O vacancy with 2 added F atoms near the monoclinic HfO2(001)/amorphous SiO2 interface, 0.7 Å from interface 1 in m-HfO2
functional: HISS
remark: one site in one model; not checked against measurements
total binding energy with respect to 2 isolated F atoms (positive = stable), with the charge state held at +1: 8.99 eV
total binding energy with respect to 2 isolated F atoms (positive = stable), with the charge state held at 0: 12.34 eV
binding energy (positive if bound) relative to 2 free F atoms (Fermi level at mid-gap of monoclinic HfO2): 9.24 eV
binding energy (positive if bound) relative to 2 free F atoms (Fermi level at the CBM of monoclinic HfO2): 12.34 eV